Computed values

the copper scandium selenide CuScSe₂ (P2₁/m) (temperature: 300) was studied in PET-MAD, anharmonic (SCPH), on a structure that the potential relaxed and DFT didn't, where its static ω_min in the supercell (SCPH, ML potential, T = 300 K) equals 37 cm^-1, its SCPH static frequency of the lowest cell-doubling phonon at 300 K with an MLIP equals 38 cm^-1, its static frequency of the lowest Γ-point optical phonon, if polar, at 300 K from SCPH with a machine-learned potential equals 55 cm^-1, its SCPH anharmonicity parameter σ at T = 300 K with quantum nuclear motion, using a machine-learning interatomic potential equals 0.29, its vibrational free energy at 300 K from SCPH with a machine-learned potential equals -29.9 meV atom⁻¹ and its onset temperature of phonon stability (SCPH, ML potential) equals 0.0 K.
Within PET-MAD, anharmonic (SCPH), on a structure that the potential relaxed and DFT didn't, ZnAl2SnAs4 (I-4) (temperature: 300) is found to have a static ω_min in the supercell (SCPH, ML potential, T = 300 K) of 43 cm^-1, a SCPH static frequency of the lowest cell-doubling phonon at 300 K with an MLIP of 57 cm^-1, a static frequency of the lowest Γ-point optical phonon, if polar, at 300 K from SCPH with a machine-learned potential of 79 cm^-1, a SCPH anharmonicity score at 300 K computed with a machine-learned interatomic potential of 0.18, a vibrational free energy at 300 K from SCPH with a machine-learned potential of -12.7 meV atom⁻¹ and an onset temperature of phonon stability (SCPH, ML potential) of 0.0 K.